Formula, Space group, Case, Method, Mean separation ⟨d⟩ between tellurium and its 3 closest neighbors [Å], Mean separation ⟨d⟩ between selenium and its 3 closest neighbors [Å]
PdNiTe₂Se₂, P2/m, 1/1 SL, DFT-PBEsol, 2.619, 2.482